Computed values

Task: estimate the RPBE//rev-vdW-DF2 result for N2H4 adsorbed on the (0001) face of ruthenium already covered with 1.9 cyclopentadienyl ligands per square nanometer (1.59 nm² cell) (remark: the same calculation in rev-vdW-DF2 missed its lab check on clean surfaces; the clean surface's cell may differ in width).
Answer: change in E_ads with respect to the pristine surface (positive = less strongly bound) 0.67 eV